## trigonal LiNbO$_{3}$, biaxial ε$_{∥}$ = +2%, (0001) plane
r²SCAN results
strain normal to the (0001) plane: -1.066 %

## scandium indium nitride (ScIn$_{2}$N$_{3}$) (space group P3m1, No. 156), biaxial ε$_{∥}$ = -2%, (0001) plane
r²SCAN results
strain normal to the (0001) plane: 1.444 %

## B8 AlAs, biaxial ε$_{∥}$ = +1.2%, (0001) plane
r²SCAN results
strain normal to the (0001) plane: -0.642 %

## KCdSbCl$_{6}$ (space group P312, No. 149), biaxial ε$_{∥}$ = -2%, (0001) plane
r²SCAN results
strain normal to the (0001) plane: 3.401 %

## ordered Mg$_{0.5}$Cd$_{0.5}$S$_{0.5}$Se$_{0.5}$ (space group P3m1, No. 156), biaxial ε$_{∥}$ = -1%, (0001) plane
r²SCAN results
strain normal to the (0001) plane: 0.873 %

## VFeF6 (space group R-3), -1% biaxial strain in the (0001) plane
GGA-PBEsol results
strain normal to the (0001) plane: 0.259 %

## barium strontium niobium oxide (Ba$_{3}$SrNb$_{2}$O$_{9}$) (space group P$\bar{3}$m1, No. 164), biaxial ε$_{∥}$ = -2.4%, (0001) plane
r²SCAN results
strain normal to the (0001) plane: 2.909 %

## ordered CaS$_{0.5}$Se$_{0.5}$ (space group R$\bar{3}$m, No. 166), biaxial ε$_{∥}$ = +1.5%, (0001) plane
r²SCAN results
strain normal to the (0001) plane: -1.049 %

## GaAlP2 (space group R-3m), +2% biaxial strain in the (0001) plane
GGA-PBEsol results
strain normal to the (0001) plane: -0.714 %

## InGa3AlSb5 (space group R3m), -1% biaxial strain in the (0001) plane
r²SCAN results
strain normal to the (0001) plane: 0.488 %

## ordered Sn$_{0.5}$Ge$_{0.5}$S$_{0.25}$Te$_{0.75}$ (space group R3m, No. 160), biaxial ε$_{∥}$ = +1.5%, (0001) plane
r²SCAN results
strain normal to the (0001) plane: -1.918 %

## ScAlN2 (space group R-3m), +1% biaxial strain in the (0001) plane
r²SCAN results
strain normal to the (0001) plane: -0.317 %